First-principles data

[r2SCAN meta-GGA] palladium(II) fluoride (Pbca): electron effective mass along [010] = 3.4 m_0, electron effective mass along a = 4.5 m_0, m_e* along c = 6.2 m_0
[r2SCAN meta-GGA] YSc2AlS6 (R3): m_e* in the ab plane = 1.0 m_0, m_e* along c = 2.1 m_0
[r2SCAN+rVV10] K3DyAs2S8 (C2/c): electron effective mass along a direction 4° from [101] = 0.84 m_0, electron effective mass along a direction 6° from [10−1] = 1.1 m_0, electron effective mass along [010] = 1.7 m_0
[r2SCAN meta-GGA] Ba2(CO3)F2 (Pbcn): m_e* along c = 0.67 m_0, electron effective mass along [010] = 1.8 m_0, electron effective mass along a = 2.5 m_0
[r2SCAN meta-GGA] La2Cu2O5 (P-1): electron effective mass in a direction tilted 4 degrees from the a axis = 2.4 m_0, electron effective mass at 5° from the normal to the ac plane = 16 m_0, electron m* at 6° relative to the c axis = 18 m_0
[r2SCAN meta-GGA] Pm3AgO6 (P-1): effective mass of electrons at an angle of 7° to the crystallographic b axis = 0.83 m_0, electron effective mass in a direction tilted 20 degrees from the a axis = 2.7 m_0, electron effective mass along a direction 9° from [101] = 5.4 m_0
[r2SCAN+rVV10] CsYGeS3 (P21/m): electron effective mass along [010] = 0.18 m_0, electron effective mass along a direction 17° from [10−1] = 7.5 m_0, electron effective mass along a direction 2° from [101] = 21 m_0
[r2SCAN+rVV10] CsBiMgBr6 (P312): m_e* in the ab plane = 1.4 m_0, m_e* along c = 2.3 m_0
[r2SCAN+rVV10] NaOsOCl4 (C2/m): electron effective mass in a direction tilted 4 degrees from the a axis = 2.6 m_0, effective mass of electrons at an angle of 4° to the normal of the ab plane = 8.2 m_0, electron effective mass along [010] = 28 m_0
[r2SCAN+rVV10] BaC2O4·2H2O (P21/c): m_e* along c = 2.0 m_0, electron effective mass along [010] = 10 m_0
[r2SCAN meta-GGA] aluminium arsenate (Cmcm): electron effective mass along a = 0.33 m_0, electron effective mass along [010] = 0.48 m_0, m_e* along c = 0.51 m_0
[r2SCAN+rVV10] YBr (R-3m): m_e* in the ab plane = 3.3 m_0, m_e* along c = 7.1 m_0
[r2SCAN meta-GGA] RbVO(P2O7) (P21/c): electron effective mass along a = 3.6 m_0
[r2SCAN+U] LaMo(PO4)2 (P-3m1): m_e* in the ab plane = 20 m_0, m_e* along c = 44 m_0
[r2SCAN+rVV10] GeSi2Se6 (C2/c): electron effective mass at 20° from the normal to the bc plane = 0.35 m_0, electron effective mass along [010] = 0.66 m_0, electron m* at 20° relative to the c axis = 1.5 m_0
[r2SCAN+U] V2O3F3 (P1): electron effective mass along a = 1.0 m_0
[r2SCAN meta-GGA] KCd2AlF8 (P2/m): electron effective mass along [010] = 0.52 m_0, electron effective mass along a direction 3° from [101] = 0.56 m_0, electron effective mass along a direction 3° from [10−1] = 0.62 m_0
[r2SCAN+rVV10] SnTeS4 (P2/m): electron effective mass at 5° from the normal to the bc plane = 0.32 m_0, electron effective mass along [010] = 0.53 m_0, electron m* at 5° relative to the c axis = 0.69 m_0
[r2SCAN+rVV10] caesium arsenide (P63cm): m_e* in the ab plane = 0.25 m_0, m_e* along c = 0.30 m_0
[r2SCAN+rVV10] CeGaTe2 (P21/m): electron effective mass along [010] = 1.1 m_0, effective mass of electrons at an angle of 8° to the normal of the ab plane = 4.7 m_0, electron effective mass in a direction tilted 8 degrees from the a axis = 16 m_0
[r2SCAN+U+rVV10] Cs2NiAuO4 (Fdd2): electron effective mass along [010] = 25 m_0
[r2SCAN+rVV10] ordered Mg0.2Zn0.8Te (P3m1): m_e* in the ab plane = 0.14 m_0, m_e* along c = 0.18 m_0
[r2SCAN meta-GGA] YCuOSe (P4/nmm): m_e* in the ab plane = 0.26 m_0, m_e* along c = 0.44 m_0
[r2SCAN meta-GGA] Fr3Ca2H7 (I4/mmm): m_e* in the ab plane = 0.41 m_0
[r2SCAN+rVV10] AgInTeS (Cc): effective mass of electrons at an angle of 15° to the normal of the ab plane = 0.096 m_0, electron effective mass in a direction tilted 15 degrees from the a axis = 0.11 m_0, electron effective mass along [010] = 0.12 m_0
[r2SCAN meta-GGA] AcCdPO (P4/nmm): m_e* in the ab plane = 0.24 m_0, m_e* along c = 0.98 m_0
[r2SCAN+rVV10] ordered Sr0.5Ca0.5Te2 (P4/nbm): m_e* in the ab plane = 0.32 m_0, m_e* along c = 2.7 m_0
[r2SCAN+rVV10] C14H14MoO6 (P-1): electron effective mass along a direction 9° from [110] = 11 m_0, electron effective mass along a direction 13° from [10−1] = 28 m_0
[r2SCAN meta-GGA] TlGeRuO6 (P312): m_e* in the ab plane = 2.6 m_0, m_e* along c = 2.5 m_0
[r2SCAN+rVV10] K2Y2USe6 (C2/m): electron effective mass along a = 12 m_0, electron effective mass along [010] = 16 m_0
[r2SCAN+rVV10] AgScNpSe4 (Imma): electron effective mass along [010] = 7.6 m_0, m_e* along c = 16 m_0, electron effective mass along a = 31 m_0
[r2SCAN meta-GGA] KTlReF6 (P-31c): m_e* in the ab plane = 5.0 m_0, m_e* along c = 1.2 m_0